{"formula": "SiCO4", "sg": "Cc", "xc": "GGA-PBEsol", "me* [mₑ]": 0.57}
{"formula": "ordered W0.125Mo0.875N", "sg": "P2/m", "case": "+0.5% (100) biaxial strain", "xc": "GGA-PBE", "DOS near EF (about ±0.4 eV) [states/eV per atom]": 0.487, "strain energy per atom [meV per atom]": 1.077, "average of the two in-plane principal stresses (tension taken as positive) [GPa]": 3.623}
{"formula": "AgCuBr2", "sg": "R3m", "case": "[0001] axis strained by +2.25%, remaining dimensions unchanged", "xc": "GGA-PBE", "me* [mₑ]": 0.14}
{"formula": "Ta2O5 (tantalum pentoxide)", "sg": "I4/mmm", "xc": "GGA-PBE", "energy relative to the Pmmn phase [meV per atom]": 112.2}
{"formula": "Au2CuSn", "sg": "Pmm2", "xc": "r2SCAN+rVV10", "remark": "doubtful: it includes the strain energy of another functional's geometry", "heat of formation [eV atom⁻¹]": 0.00}
{"formula": "In2GaSb2P", "sg": "Imm2", "xc": "MACE-MPA-0 (machine-learned potential)", "heat of formation [eV atom⁻¹]": -0.14}
{"formula": "Ru (ruthenium)", "sg": "Fm-3m", "xc": "LDA", "c44 [GPa]": 273.3, "ν_VRH": 0.256, "vL (polycrystal) [km/s]": 7.032, "transverse wave speed cT in a polycrystalline solid [km/s]": 4.028, "θD from elastic constants [K]": 565.4, "observed": "Ru (P63/mmc): Debye temperature = 600 K (0 K); Ru (hcp, P63/mmc): Poisson's ratio = 0.251, longitudinal speed of sound = 6530 m/s (293 K), transverse speed of sound = 3740 m/s"}
{"formula": "C (carbon)", "case": "2D sheet, uniaxially strained in-plane by +2%, normal to a shortest lattice vector, remaining dimensions unchanged", "xc": "non-SCC DFTB+LJ (tight binding)", "softest optical mode frequency at q = 0 (negative if unstable) [cm-1]": 841.3}
{"formula": "ordered Ba0.5Ca0.5Mg2P2", "sg": "P2/m", "case": "+2% (100) biaxial strain", "xc": "GGA-PBEsol", "me* [mₑ]": 0.36}
{"formula": "SbOF (antimony(III) oxyfluoride)", "sg": "P2_1/c", "xc": "r2SCAN+rVV10", "remark": "doubtful: it includes the strain energy of another functional's geometry", "energy relative to the Pnma phase [meV per atom]": 58.04}
{"formula": "InTe (indium monotelluride)", "sg": "R3m", "xc": "LDA", "softest optical mode frequency at q = 0 (negative if unstable) [cm-1]": 34.53}
{"formula": "Nb2WMo", "sg": "Pmm2", "case": "at 16 GPa", "xc": "RPBE", "DOS near EF (about ±0.2 eV) [states/eV per atom]": 0.556}
{"formula": "Mg4CdZnO6", "sg": "P2/m", "xc": "SevenNet-0+D3(BJ) (machine-learned potential)", "heat of formation [eV atom⁻¹]": -2.29}
{"formula": "Bi2InGaO6", "sg": "P-6m2", "xc": "HSE", "calculated band gap [eV]": 2.35}
{"formula": "In2GaAl3N6", "sg": "Cm", "case": "-0.75% (001) biaxial strain", "xc": "GGA-PBE", "maximum distance from In to its first-shell neighbors [angstrom]": 2.189, "strain perpendicular to the (001) plane [%]": 0.558}
{"formula": "Ni6GeSi5", "sg": "Pmm2", "case": "-1.2% biaxial strain in the (001) plane", "xc": "GFN1-xTB (tight binding)", "remark": "doubtful: it relaxed to a cell whose proportions differ from the given one's by over 8%", "strain energy per atom [meV per atom]": 1.161, "average of the two in-plane principal stresses (tension taken as positive) [GPa]": -1.430}